Simulation summary

## orthorhombic sulfur monobromide (Aea2)
r2SCAN+rVV10 results
E_f: -0.03 eV/atom

## NiRhZnGa (F-43m)
r2SCAN meta-GGA results
E_f: -0.48 eV/atom

## monoclinic Ni₃Zr₄S₈ (Cm)
r2SCAN meta-GGA results
E_f: -1.47 eV/atom

## orthorhombic U₃Cu₄Ge₄ (Immm)
r2SCAN meta-GGA results
E_f: -0.37 eV/atom

## Cs3MnBr5 (P63/mcm)
r2SCAN+rVV10 results
E_f: -1.73 eV/atom

## LiAs4O6Cl (R-3m)
r2SCAN+rVV10 results
E_f: -1.38 eV/atom

## rhombohedral CdAlSbTe (R3m)
r2SCAN+rVV10 results
E_f: -0.36 eV/atom

## trigonal CuTi₂TaS₆ (P-31m)
r2SCAN+rVV10 results
E_f: -1.27 eV/atom

## tetragonal Ca₄YSbAs₂ (I4/mcm)
DFT (PBE) results
E_f: -1.04 eV/atom

## CuHg2Br5 (Cm)
r2SCAN+rVV10 results
E_f: -0.47 eV/atom

## NaAcTe2 (Fm-3m)
r2SCAN+rVV10 results
E_f: -1.52 eV/atom

## Be(CN)2 (P-43m)
DFT (PBE) results
E_f: -0.08 eV/atom

## rhombohedral Sr₃Sb₄O₁₃ (R3m)
r2SCAN meta-GGA results
E_f: -2.08 eV/atom

## PtRh2O4 (R-3m)
r2SCAN+rVV10 results
E_f: -0.75 eV/atom

## monoclinic Fe₉NbO₁₆ (P2₁)
r2SCAN+U results
E_f: -1.80 eV/atom

## hexagonal LaCuSi (P-6m2)
r2SCAN meta-GGA results
E_f: -0.66 eV/atom

## NdMnB2O8 (P-1)
r2SCAN+rVV10 results
E_f: -2.34 eV/atom

## hexagonal dipalladium silicide
r2SCAN meta-GGA results
E_f: -0.68 eV/atom
experimental value: formation enthalpy -240.2 kJ/mol, or -0.8297 eV/atom

## cubic Nb₄Ir₄Ga₅ (P-43m)
r2SCAN meta-GGA results
E_f: -0.54 eV/atom

## tetragonal Pt₂SeBr₂ (I4₁/amd)
r2SCAN+rVV10 results
E_f: -0.19 eV/atom

## monoclinic DyTiO₃Cl (C2/m)
r2SCAN meta-GGA results
E_f: -3.43 eV/atom

## tetragonal KMoO(PO₄)Cl (P4/nmm)
r2SCAN+U results
E_f: -2.25 eV/atom

## CaPdGa2 (Cmcm)
r2SCAN meta-GGA results
E_f: -0.70 eV/atom

## tetragonal PaSbTe (I4/mmm)
r2SCAN+rVV10 results
E_f: -0.83 eV/atom